{"formula": "Mg2SeS", "sg": "I-42d", "xc": "r2SCAN meta-GGA", "G [GPa]": 19.4, "modulus of elasticity [GPa]": 51.9, "Poisson ratio": 0.34, "volumetric mass density [g/cm^3]": 2.71, "K [GPa]": 54.6, "universal anisotropy factor AU": 1.3}
{"formula": "rhombohedral Sc4Au3Ga", "sg": "R-3m", "xc": "r2SCAN meta-GGA", "G [GPa]": 39.3, "modulus of elasticity [GPa]": 105, "Poisson ratio": 0.34, "volumetric mass density [g/cm^3]": 9.05, "K [GPa]": 108, "universal anisotropy factor AU": 1.0}
{"formula": "rhombohedral BaAl2O(BO3)2", "sg": "R32", "xc": "r2SCAN meta-GGA", "G [GPa]": 29.5, "modulus of elasticity [GPa]": 80.2, "Poisson ratio": 0.36, "volumetric mass density [g/cm^3]": 3.02, "K [GPa]": 94.2, "universal anisotropy factor AU": 3.8}
{"formula": "triclinic C7H12Li2O11S", "sg": "P-1", "xc": "r²SCAN+rVV10", "G [GPa]": 14.3, "modulus of elasticity [GPa]": 36.6, "Poisson ratio": 0.28, "volumetric mass density [g/cm^3]": 1.83, "K [GPa]": 25.9, "universal anisotropy factor AU": 2.9}
{"formula": "orthorhombic Sc3ZrNi2", "sg": "Pmc21", "xc": "r2SCAN meta-GGA", "G [GPa]": 29.5, "modulus of elasticity [GPa]": 79.7, "Poisson ratio": 0.35, "volumetric mass density [g/cm^3]": 5.11, "K [GPa]": 89.7, "universal anisotropy factor AU": 1.2}
{"formula": "SrMg5Sn2", "sg": "Immm", "xc": "r2SCAN meta-GGA", "G [GPa]": 29.4, "modulus of elasticity [GPa]": 71.0, "Poisson ratio": 0.21, "volumetric mass density [g/cm^3]": 3.50, "K [GPa]": 40.6, "universal anisotropy factor AU": 0.10}
{"formula": "PbCo3(P2O7)2", "sg": "P21/c", "xc": "r²SCAN+U", "G [GPa]": 46.8, "modulus of elasticity [GPa]": 121, "Poisson ratio": 0.30, "volumetric mass density [g/cm^3]": 4.71, "K [GPa]": 97.3, "universal anisotropy factor AU": 0.27}
{"formula": "monoclinic Co2(TeO3)Cl2", "sg": "P21/m", "xc": "r²SCAN+U+rVV10", "G [GPa]": 24.0, "modulus of elasticity [GPa]": 62.7, "Poisson ratio": 0.31, "volumetric mass density [g/cm^3]": 4.59, "K [GPa]": 49.1, "universal anisotropy factor AU": 2.2}
{"formula": "rhombohedral Zn2ScSbO6", "sg": "R3", "xc": "r2SCAN meta-GGA", "G [GPa]": 83.9, "modulus of elasticity [GPa]": 219, "Poisson ratio": 0.31, "volumetric mass density [g/cm^3]": 5.89, "K [GPa]": 187, "universal anisotropy factor AU": 0.09}
{"formula": "tetragonal LaMgFeAl2", "sg": "P4/mmm", "xc": "r2SCAN meta-GGA", "G [GPa]": 47.8, "modulus of elasticity [GPa]": 115, "Poisson ratio": 0.20, "volumetric mass density [g/cm^3]": 4.33, "K [GPa]": 62.9, "universal anisotropy factor AU": 1.6}
{"formula": "orthorhombic La3Gd5O12", "sg": "I212121", "xc": "r2SCAN meta-GGA", "G [GPa]": 51.7, "modulus of elasticity [GPa]": 137, "Poisson ratio": 0.33, "volumetric mass density [g/cm^3]": 6.94, "K [GPa]": 133, "universal anisotropy factor AU": 0.16}
{"formula": "Y6AsP3Se2", "sg": "C2/m", "xc": "r2SCAN meta-GGA", "G [GPa]": 59.5, "modulus of elasticity [GPa]": 145, "Poisson ratio": 0.22, "volumetric mass density [g/cm^3]": 5.05, "K [GPa]": 87.0, "universal anisotropy factor AU": 0.55}
{"formula": "orthorhombic Sr6Ag2Ga", "sg": "Fmmm", "xc": "r2SCAN meta-GGA", "G [GPa]": 13.6, "modulus of elasticity [GPa]": 33.5, "Poisson ratio": 0.23, "volumetric mass density [g/cm^3]": 3.97, "K [GPa]": 20.8, "universal anisotropy factor AU": 0.31}
{"formula": "triclinic C14H20Cl4N2O4U", "sg": "P-1", "xc": "r²SCAN+rVV10", "G [GPa]": 6.2, "modulus of elasticity [GPa]": 16.3, "Poisson ratio": 0.32, "volumetric mass density [g/cm^3]": 2.24, "K [GPa]": 14.4, "universal anisotropy factor AU": 2.9}
{"formula": "hexagonal Sc3RuRh2Al3", "sg": "P-62m", "xc": "r2SCAN meta-GGA", "G [GPa]": 29.0, "modulus of elasticity [GPa]": 80.8, "Poisson ratio": 0.39, "volumetric mass density [g/cm^3]": 5.77, "K [GPa]": 120, "universal anisotropy factor AU": 2.8}
{"formula": "orthorhombic TiNiIrPt", "sg": "Pmmm", "xc": "r2SCAN meta-GGA", "G [GPa]": 139, "modulus of elasticity [GPa]": 353, "Poisson ratio": 0.27, "volumetric mass density [g/cm^3]": 15, "K [GPa]": 257, "universal anisotropy factor AU": 0.39}